Simulation summary

Task: estimate the rev-vdW-DF2 result for a (110) slab of PdMoHf4 (P4/mmm) (d_slab = 9.4 Å).
Answer: D(E) averaged from about 0.2 eV below to about 0.2 eV above EF 1.161 states/eV per atom

Task: estimate the HSE06+D3(BJ) result for a sheet of SnNi2Te2 (P63/mmc) (layer count 3).
Answer: D(E) averaged from about 0.2 eV below to about 0.2 eV above EF 0.441 states/eV per atom

Q: What does r2SCAN+D3(BJ)-ATM+SOC give for a (010) slab of TaTi5N6 (C2/m) (d_slab = 9.0 Å)?
A: The D(E) averaged from about 0.2 eV below to about 0.2 eV above EF is 0.384 states/eV per atom.

Q: What does DFT-HSE06 give for the (11-20) surface of YAgAl4Ge2 (R-3m) (4.2 Å film)?
A: The D(E) averaged from about 0.2 eV below to about 0.2 eV above EF is 0.414 states/eV per atom.

Q: What does DFT (LDA) give for a sheet of TaBSe (R-3m) (layer count 2)?
A: The D(E) averaged from about 0.2 eV below to about 0.2 eV above EF is 0.210 states/eV per atom.

Q: What does DFT-PBEsol give for a (100) slab of Ni5Ge (Cmmm) (d_slab = 7.1 Å)?
A: The D(E) averaged from about 0.2 eV below to about 0.2 eV above EF is 1.279 states/eV per atom, the spin polarization around the Fermi energy is -35.05 % and the maximum local spin moment is 0.298 μ_B.

Q: What does DFT-HSE06 give for La2Mn2CGe2 (C2/m)?
A: The D(E) averaged from about 0.2 eV below to about 0.2 eV above EF is 0.409 states/eV per atom.

Task: estimate the HISS result for Zn2SnSb2 (I4cm) (remark: doubtful).
Answer: D(E) averaged from about 0.2 eV below to about 0.2 eV above EF 0.163 states/eV per atom

Q: What does rev-vdW-DF2 give for a sheet of NbS2 (R-3m) (layer count 4)?
A: The D(E) averaged from about 0.2 eV below to about 0.2 eV above EF is 0.610 states/eV per atom.

Q: What does DFT-HSE06 give for a (11-20) slab of BiSc2S (R-3m) (d_slab = 5.7 Å)?
A: The D(E) averaged from about 0.2 eV below to about 0.2 eV above EF is 0.254 states/eV per atom.

Q: What does DFT-PBEsol give for a (001) slab of CrZrB (P4/nmm) (d_slab = 20.1 Å)?
A: The D(E) averaged from about 0.2 eV below to about 0.2 eV above EF is 0.610 states/eV per atom.

Task: estimate the PBEsol+SOC result for Cu2PuSi2 (I4/mmm) (remark: not the ground state).
Answer: D(E) averaged from about 0.2 eV below to about 0.2 eV above EF 1.478 states/eV per atom, maximum local spin moment 4.488 μ_B and largest magnitude of the atomic orbital moment μL 2.736 μ_B

Q: What does DFT-r2SCAN give for Ni2SrSi2 (I4/mmm)?
A: The D(E) averaged from about 0.2 eV below to about 0.2 eV above EF is 0.560 states/eV per atom.

Q: What does optB88-vdW give for a (001) slab of PtNbGe (Pnma) (d_slab = 3.7 Å)?
A: The D(E) averaged from about 0.2 eV below to about 0.2 eV above EF is 0.812 states/eV per atom.

Task: estimate the HSEsol+SOC result for a (110) slab of MoW2Nb (Fm-3m) (d_slab = 9.0 Å) (remark: doubtful).
Answer: D(E) averaged from about 0.2 eV below to about 0.2 eV above EF 0.558 states/eV per atom

Q: What does DFT (LDA) give for a (010) film of Pt2Ti (around 8 Å in thickness)?
A: The D(E) averaged from about 0.2 eV below to about 0.2 eV above EF is 1.137 states/eV per atom.

Task: estimate the SOGGA result for a (101) slab of Ti6CBi2 (I4/mmm) (d_slab = 14.5 Å) (remark: doubtful: the average over energy may be far from the value at the Fermi level itself, and can even change the other way).
Answer: D(E) averaged from about 0.2 eV below to about 0.2 eV above EF 1.093 states/eV per atom

Task: estimate the DFT-r2SCAN result for the (101) surface of Sc3Pt2In (P4/mmm) (12.6 Å film).
Answer: D(E) averaged from about 0.2 eV below to about 0.2 eV above EF 0.543 states/eV per atom

Q: What does r2SCAN+SOC give for the (001) surface of Ta3Al (Cmcm) (9.3 Å film)?
A: The D(E) averaged from about 0.2 eV below to about 0.2 eV above EF is 0.744 states/eV per atom.

Task: estimate the DFT-HSE06 result for a (110) slab of ZnIr4Nb3 (P4/mmm) (d_slab = 4.0 Å).
Answer: D(E) averaged from about 0.2 eV below to about 0.2 eV above EF 0.544 states/eV per atom

Q: What does vdW-DF-C09 give for a (100) slab of RuK2Cl4Br2 (I4/mmm) (d_slab = 10.4 Å)?
A: The D(E) averaged from about 0.2 eV below to about 0.2 eV above EF is 0.684 states/eV per atom, the spin polarization around the Fermi energy is -99.89 % and the maximum local spin moment is 1.363 μ_B.

Task: estimate the DFT-HSE06 result for a (100) film of Sn2AgRh2 (film thickness ~11 Å, plane indexed on the ordered lattice).
Answer: D(E) averaged from about 0.2 eV below to about 0.2 eV above EF 0.378 states/eV per atom

Task: estimate the DFT-HSE06 result for the (010) surface of Pt2AuZn6 (C2/m) (7.6 Å film).
Answer: D(E) averaged from about 0.2 eV below to about 0.2 eV above EF 0.241 states/eV per atom

Task: estimate the DFT-HSE06 result for a (100) slab of GaCoMo (I4mm) (d_slab = 11.0 Å).
Answer: D(E) averaged from about 0.2 eV below to about 0.2 eV above EF 0.394 states/eV per atom, spin polarization around the Fermi energy -9.45 % and maximum local spin moment 1.913 μ_B